Simulation summary

FeCrSi2 (P21), (001) surface, 9.0 Å film by DFT-PBEsol -> work function 4.75 eV